Calculated properties

We ran r2SCAN on the Ta2GeB2(0 0 1) surface in Pmmn and found that its work function is 4.3 eV.

When the (10-10) surface of Li2PtSi3 in P63/mmc is calculated with r2SCAN, the work function is 4.0 eV.

When the (114) surface of D023 MnPd3 in I4/mmm is calculated with r2SCAN, the work function is 4.8 eV.

When the Y3Bi2O(0 0 1) surface in P4/nmm is calculated with r2SCAN, the work function is 3.7 eV.

We ran r2SCAN on the Sc2AlSi2(1 0 0) surface in P4/mbm and found that its work function is 4.3 eV.

When the Sr3NiCu2(0 1 0) surface in Cmcm (spin polarisation off) is calculated with r2SCAN, the work function is 2.2 eV.

We ran r2SCAN on the V2W(2 1 3) surface in I4/mmm and found that its work function is 4.1 eV.

When the (10-11) surface of RuIr2Zn9 in P63/mmc is calculated with r2SCAN, the work function is 4.3 eV.

When the CuAl(1 0 0) surface in Pnma is calculated with r2SCAN, the work function is 4.1 eV.

We ran r2SCAN+rVV10 on the (110) surface of RhCuAl2 in Fm-3m and found that its work function is 4.9 eV.

We ran r2SCAN on the IrPd4Sb5(1 1 2) surface in C2/c and found that its work function is 4.6 eV.

When the (107) surface of V3Tc2 in I4/mmm is calculated with r2SCAN, the work function is 4.4 eV.

When the Zr2MoSi2(2 0 1) surface in P4/mbm is calculated with r2SCAN, the work function is 4.3 eV.

We ran r2SCAN on the Mo3N3H(0001) surface in P321 and found that its work function is 3.0 eV.

When the NiGa2(1 1 1) surface in I4/mmm (spin polarisation off) is calculated with r2SCAN, the work function is 4.6 eV.

We ran r2SCAN on the BaZnSi(0 0 1) surface in P4/nmm and found that its work function is 1.9 eV.